crystal & case & functional & remark & result \\
\hline
threefold-coordinated Ge atom bonded to three Si atoms near the interface of strain-relaxed Si0.75Ge0.25(001) with SiO2 & Si0.75Ge0.25 side of interface 2, d = 0.6 Å & DFT-HSE06 & one site in one model; this method missed its lab check & isotropic Ge-73 hyperfine coupling constant of the atom with the largest spin density, charge state 0 -156.3 MHz \\
Ge vacancy near the interface of pseudomorphic Si0.75Ge0.25 on Si(001) & 7.6 angstroms inside the Si0.75Ge0.25 from interface 1, at a site with 2 Ge and 2 Si bonds & DFT-HSE06 & one site in one model; this method missed its lab check & isotropic Ge-73 hyperfine coupling constant of the atom with the largest spin density, charge state +1 -130.3 MHz \\